{"compound": "Ag2F6Ni(110) surface", "space_group": "P42/mnm", "method": "r2SCAN meta-GGA", "WF [eV]": 7.19}
{"compound": "MgRu6Zr5(112) surface", "space_group": "Immm", "method": "r2SCAN meta-GGA", "WF [eV]": 3.87}
{"compound": "HfTiAl", "space_group": "P63/mmc", "system": "(11-20) surface", "method": "GGA-PBEsol", "WF [eV]": 4.39}
{"compound": "C2N3Sc8(100) surface", "space_group": "C2/m", "method": "r2SCAN meta-GGA", "WF [eV]": 3.77}
{"compound": "ZrCd", "space_group": "P4/nmm", "system": "(001) surface", "method": "r2SCAN meta-GGA", "WF [eV]": 3.49}
{"compound": "N5Nb4(001) surface", "space_group": "I4/m", "method": "r2SCAN meta-GGA", "WF [eV]": 3.18}
{"compound": "C2Nb2Ti(0001) surface", "space_group": "R-3m", "method": "r2SCAN meta-GGA", "WF [eV]": 4.73}
{"compound": "HgBi2", "space_group": "P-3m1", "system": "(0001) surface", "method": "r2SCAN meta-GGA", "WF [eV]": 3.94}
{"compound": "Cr3Mo(001) surface", "space_group": "Cmcm", "system": "ISPIN = 1", "method": "DFT-LDA", "WF [eV]": 4.95}
{"compound": "Nb6MoRu", "space_group": "I4/mmm", "system": "(114) surface", "method": "r2SCAN+rVV10", "WF [eV]": 4.54}
{"compound": "Pt3Ta(021) surface", "space_group": "Pmmn", "method": "r2SCAN meta-GGA", "WF [eV]": 5.10}
{"compound": "AsGaNi6(112) surface", "space_group": "P4/mmm", "method": "r2SCAN meta-GGA", "WF [eV]": 4.83}
{"compound": "C3GaHf4(10-10) surface", "space_group": "P63/mmc", "method": "r2SCAN meta-GGA", "WF [eV]": 3.65}
{"compound": "YGe2", "space_group": "Cmmm", "system": "(061) surface", "method": "r2SCAN meta-GGA", "WF [eV]": 4.30}
{"compound": "YCrB4", "space_group": "Pbam", "system": "(211) surface", "method": "GGA-PBEsol", "WF [eV]": 4.07}
{"compound": "CsCl-type AlIr(211) surface", "method": "r2SCAN meta-GGA", "WF [eV]": 4.87}
{"compound": "AlPb2Zr5(110) surface", "space_group": "I4/mcm", "method": "r2SCAN meta-GGA", "WF [eV]": 4.22}
{"compound": "Hf2CuGe4", "space_group": "Cmcm", "system": "(170) surface", "method": "DFT-LDA", "WF [eV]": 4.56}
{"compound": "Ag2CaGe2(112) surface", "space_group": "I4/mmm", "method": "r2SCAN meta-GGA", "WF [eV]": 4.27}
{"compound": "AsCr(10-12) surface", "space_group": "P63/mmc", "method": "r2SCAN meta-GGA", "WF [eV]": 4.62}
{"compound": "Gd3Pd4(3-2-12) surface", "space_group": "R-3", "method": "r2SCAN meta-GGA", "WF [eV]": 3.35}
{"compound": "Sb2Ti(110) surface", "space_group": "I4/mcm", "method": "r2SCAN meta-GGA", "WF [eV]": 4.97}
{"compound": "Co7Fe3(510) surface", "space_group": "C2/m", "method": "r2SCAN meta-GGA", "WF [eV]": 4.85}
{"compound": "La2Rh2Sn(001) surface", "space_group": "P4/mbm", "method": "r2SCAN meta-GGA", "WF [eV]": 2.19}
{"compound": "GeSiZr3(130) surface", "space_group": "Cmmm", "method": "r2SCAN meta-GGA", "WF [eV]": 3.21}
{"compound": "Mo2Nb3Ta2(10-14) surface", "space_group": "R-3m", "method": "r2SCAN meta-GGA", "WF [eV]": 4.03}
{"compound": "As3Ga3Ti10(10-10) surface", "space_group": "P-62m", "method": "r2SCAN meta-GGA", "WF [eV]": 4.44}
{"compound": "HoPt4", "space_group": "Cmmm", "system": "(151) surface", "method": "r2SCAN meta-GGA", "WF [eV]": 4.65}
{"compound": "ε-NTi2(110) surface", "space_group": "P42/mnm", "method": "r2SCAN meta-GGA", "WF [eV]": 3.59}
{"compound": "C3Ga2Ta5(01-12) surface", "space_group": "R-3m", "method": "r2SCAN meta-GGA", "WF [eV]": 3.89}
{"compound": "Mn6Sn6Zr(10-11) surface", "space_group": "P6/mmm", "method": "r2SCAN meta-GGA", "WF [eV]": 4.39}
{"compound": "Dy2Sc(10-10) surface", "space_group": "P63/mmc", "method": "r2SCAN+rVV10", "WF [eV]": 3.40}